Simulation summary

According to DFT-PBEsol, ordered Sn0.8Ge0.2Te (I4) (+3% biaxial strain in the (001) plane) has a volume of 32 Å³/atom. At the mBJ level, Cs2F6Re (P-3m1) (+1.5% biaxial strain in the (0001) plane) shows a calculated energy band gap of 3.9 eV. According to PET-OMAD-S (machine-learned potential), GeTi4S7Se3 (P3m1) (remark: doubtful: it includes the strain energy of another functional's geometry) has an E_f of -1.1 eV per atom. According to evGW0@r2SCAN, spinel Li2MoO4 has a calculated lowest direct band-gap energy E_dir of 6.886 eV.